Simulation summary

N on O's site near the interface of amorphous HfO2 on amorphous InGa3Zn2O8, 0.6 Å into the amorphous InGa3Zn2O8 from interface 1, at a site bonded to 1 Ga + 1 Hf + 1 Zn by TASK (remark: one site in one model; a metastable level in HSE06; the glass itself may hold the carrier; includes a wider rearrangement of the stack; not converged with the cell's size; an unsure charge correction; the same calculation in HSE06 missed its lab check) => (+5/+4) charge transition level above the a-InGa3Zn2O8 VBM 2.12 eV